Computed values

GeTe, sheet, -1% biaxial strain in its plane
functional: HSE03
ionization energy: 4.0 eV

hexagonal NbMoN2 (P63/mmc)
functional: DFT (LDA)
density of states within about 0.2 eV of the Fermi level: 0.330 states/eV per atom